DFT results

## Cu2ZnSiS2Se2 (Fmm2)
MACE-MPA-0 (machine-learned potential) results
polycrystalline shear modulus in the Voigt-Reuss-Hill approximation: 26.47 GPa
polycrystalline Young's modulus (Hill): 70.33 GPa
ν_VRH: 0.328
longitudinal sound speed in the polycrystalline material: 4.764 km s⁻¹
transverse sound velocity vt of the polycrystalline aggregate: 2.408 km s⁻¹
θD^el: 295.5 K

## triclinic Ba2CaB2Te2Se4 (#2)
SevenNet-0+D3(BJ) (machine-learned potential) results
polycrystalline shear modulus in the Voigt-Reuss-Hill approximation: 10.96 GPa
polycrystalline Young's modulus (Hill): 29.17 GPa
ν_VRH: 0.330
longitudinal sound speed in the polycrystalline material: 3.010 km s⁻¹
transverse sound velocity vt of the polycrystalline aggregate: 1.516 km s⁻¹
θD^el: 165.3 K

## tetragonal ScCu2Ga (#123)
PET-OMAD-S (machine-learned potential) results
polycrystalline shear modulus in the Voigt-Reuss-Hill approximation: 25.71 GPa
polycrystalline Young's modulus (Hill): 70.76 GPa
elastic constant C11: 107.5 GPa
elastic constant C12: 81.56 GPa
elastic constant C13: 89.53 GPa
elastic constant C33: 133.9 GPa

## hexagonal MoPt5 (#189)
PET-OMAD-S (machine-learned potential) results
polycrystalline shear modulus in the Voigt-Reuss-Hill approximation: 78.46 GPa
polycrystalline Young's modulus (Hill): 214.9 GPa
elastic constant C11: 400.0 GPa
elastic constant C12: 228.3 GPa
elastic constant C13: 198.9 GPa
elastic constant C33: 426.1 GPa

## tetragonal MgHg4Se4Te (#119)
MACE-MPA-0 (machine-learned potential) results
polycrystalline shear modulus in the Voigt-Reuss-Hill approximation: 14.25 GPa
polycrystalline Young's modulus (Hill): 38.04 GPa
elastic constant C11: 63.13 GPa
elastic constant C12: 21.15 GPa
elastic constant C13: 33.20 GPa
elastic constant C33: 45.66 GPa

## cubic Ta3VPt4Al4 (#215)
BEEF-vdW results
polycrystalline shear modulus in the Voigt-Reuss-Hill approximation: 70.73 GPa
polycrystalline Young's modulus (Hill): 185.5 GPa
maximum phonon frequency at Γ (simulation cell): 316.0 cm-1
ΔE_mix vs. F-43m TaPtAl and F-43m VPtAl: 9.669 meV atom⁻¹
ν_VRH: 0.311
longitudinal sound speed in the polycrystalline material: 4.806 km s⁻¹

## CTAS (Ca3Al3Si2TaO14)
SevenNet-0 (machine-learned potential) results
polycrystalline shear modulus in the Voigt-Reuss-Hill approximation: 41.12 GPa
polycrystalline Young's modulus (Hill): 108.5 GPa
elastic constant C11: 144.8 GPa
elastic constant C12: 67.35 GPa
elastic constant C13: 70.58 GPa
elastic constant C33: 207.7 GPa

## hexagonal GdCuO2 (#194)
DFT-r2SCAN results
polycrystalline shear modulus in the Voigt-Reuss-Hill approximation: 32.14 GPa
polycrystalline Young's modulus (Hill): 88.72 GPa
elastic constant C11: 181.6 GPa
elastic constant C12: 69.91 GPa
elastic constant C13: 91.99 GPa
elastic constant C33: 264.6 GPa

## orthorhombic GeSi5C6 (#25)
DFT-r2SCAN results
polycrystalline shear modulus in the Voigt-Reuss-Hill approximation: 196.1 GPa
polycrystalline Young's modulus (Hill): 453.9 GPa
ν_VRH: 0.157
estimated Vickers hardness (empirical correlation): 29.61 GPa
longitudinal sound speed in the polycrystalline material: 11.37 km s⁻¹

## NaLiCo2O4 (R-3m), 1 + 1 superlattice
PET-MAD-S 1.6+D3(BJ) (machine-learned potential) results
polycrystalline shear modulus in the Voigt-Reuss-Hill approximation: 96.38 GPa
polycrystalline Young's modulus (Hill): 239.1 GPa
elastic constant C11: 347.3 GPa
elastic constant C12: 97.07 GPa
elastic constant C13: 69.08 GPa
elastic constant C33: 243.8 GPa

## tetragonal Rb2CdZrO4 (#82)
MACE-MPA-0 (machine-learned potential) results
polycrystalline shear modulus in the Voigt-Reuss-Hill approximation: 10.15 GPa
polycrystalline Young's modulus (Hill): 27.52 GPa
elastic constant C11: 72.25 GPa
elastic constant C12: 24.90 GPa
elastic constant C13: 30.49 GPa
elastic constant C33: 26.43 GPa

## rhombohedral InGa4N3As2 (#160)
PET-OMAD-S (machine-learned potential) results
polycrystalline shear modulus in the Voigt-Reuss-Hill approximation: 36.82 GPa
polycrystalline Young's modulus (Hill): 98.44 GPa
elastic constant C11: 143.7 GPa
elastic constant C12: 82.04 GPa
elastic constant C13: 62.27 GPa
elastic constant C33: 210.1 GPa

## orthorhombic Cu2CdGeSe2Te2 (#42)
PET-MAD-S 1.6 (machine-learned potential) results
polycrystalline shear modulus in the Voigt-Reuss-Hill approximation: 20.38 GPa
polycrystalline Young's modulus (Hill): 54.32 GPa
ν_VRH: 0.333
longitudinal sound speed in the polycrystalline material: 3.736 km s⁻¹
transverse sound velocity vt of the polycrystalline aggregate: 1.871 km s⁻¹
θD^el: 211.3 K

## rhombohedral Ge5SSe2Te2 (#160)
DFT-PBEsol results
polycrystalline shear modulus in the Voigt-Reuss-Hill approximation: 27.89 GPa
polycrystalline Young's modulus (Hill): 69.89 GPa
elastic constant C11: 112.4 GPa
elastic constant C12: 25.61 GPa
elastic constant C13: 28.64 GPa

## V2Fe3Al (P4/mmm)
PET-OMat-S (machine-learned potential) results
polycrystalline shear modulus in the Voigt-Reuss-Hill approximation: 92.08 GPa
polycrystalline Young's modulus (Hill): 237.1 GPa
elastic constant C11: 285.9 GPa
elastic constant C12: 141.9 GPa
elastic constant C13: 128.7 GPa
elastic constant C33: 300.5 GPa

## monoclinic AlB3P3As (#6)
DFT-PBEsol results
polycrystalline shear modulus in the Voigt-Reuss-Hill approximation: 96.21 GPa
polycrystalline Young's modulus (Hill): 231.0 GPa
ν_VRH: 0.201
estimated Vickers hardness (empirical correlation): 14.53 GPa
longitudinal sound speed in the polycrystalline material: 8.771 km s⁻¹
transverse sound velocity vt of the polycrystalline aggregate: 5.368 km s⁻¹

## cubic Cu3PTe4 (#215)
PET-OMat-S (machine-learned potential) results
polycrystalline shear modulus in the Voigt-Reuss-Hill approximation: 18.51 GPa
polycrystalline Young's modulus (Hill): 49.89 GPa
elastic constant C11: 72.36 GPa
elastic constant C12: 45.70 GPa
elastic constant C44: 23.06 GPa
ν_VRH: 0.348

## triclinic SiGe3N4O2 (#1)
DFT-PBEsol results
polycrystalline shear modulus in the Voigt-Reuss-Hill approximation: 67.05 GPa
polycrystalline Young's modulus (Hill): 160.4 GPa
maximum phonon frequency at Γ (simulation cell): 974.5 cm-1
ΔE_mix vs. Cmc21 Si2N2O and Cmc21 Ge2N2O: 1.601 meV atom⁻¹
ν_VRH: 0.196
longitudinal sound speed in the polycrystalline material: 6.535 km s⁻¹

## LiNaAl2S4 (I-4)
PET-MAD-S 1.6 (machine-learned potential) results
polycrystalline shear modulus in the Voigt-Reuss-Hill approximation: 18.14 GPa
polycrystalline Young's modulus (Hill): 47.80 GPa
elastic constant C11: 71.09 GPa
elastic constant C12: 28.41 GPa
elastic constant C13: 37.71 GPa
elastic constant C33: 47.71 GPa

## monoclinic CaMg3H4N4 (#3)
DFT-PBEsol results
polycrystalline shear modulus in the Voigt-Reuss-Hill approximation: 27.72 GPa
polycrystalline Young's modulus (Hill): 73.51 GPa
maximum phonon frequency at Γ (simulation cell): 3153 cm-1
ν_VRH: 0.326
longitudinal sound speed in the polycrystalline material: 6.831 km s⁻¹
transverse sound velocity vt of the polycrystalline aggregate: 3.470 km s⁻¹

## CoNi3Pd2 (P2/m)
EAM (force field) results
polycrystalline shear modulus in the Voigt-Reuss-Hill approximation: 46.06 GPa
polycrystalline Young's modulus (Hill): 125.8 GPa
ν_VRH: 0.366
longitudinal sound speed in the polycrystalline material: 4.678 km s⁻¹
transverse sound velocity vt of the polycrystalline aggregate: 2.153 km s⁻¹
θD^el: 311.4 K

## orthorhombic In4AuSb4As (#44)
MACE-MPA-0 (machine-learned potential) results
polycrystalline shear modulus in the Voigt-Reuss-Hill approximation: 16.15 GPa
polycrystalline Young's modulus (Hill): 43.15 GPa
maximum phonon frequency at Γ (simulation cell): 186.1 cm-1
ΔE_mix vs. Imm2 In4AuSb5 and Imm2 In4AuAs5: 19.86 meV atom⁻¹
ν_VRH: 0.336
longitudinal sound speed in the polycrystalline material: 3.288 km s⁻¹

## cubic ordered Mg0.75Hg0.25Se (#215)
PET-MAD-S 1.6 (machine-learned potential) results
polycrystalline shear modulus in the Voigt-Reuss-Hill approximation: 17.06 GPa
polycrystalline Young's modulus (Hill): 45.64 GPa
elastic constant C11: 60.01 GPa
elastic constant C12: 40.30 GPa
elastic constant C44: 24.64 GPa
ν_VRH: 0.338

## tetragonal EuSb2O4I (#123)
MACE-MPA-0 (machine-learned potential) results
polycrystalline shear modulus in the Voigt-Reuss-Hill approximation: 29.89 GPa
polycrystalline Young's modulus (Hill): 79.35 GPa
elastic constant C11: 140.0 GPa
elastic constant C12: 90.86 GPa
elastic constant C13: 41.74 GPa
elastic constant C33: 95.54 GPa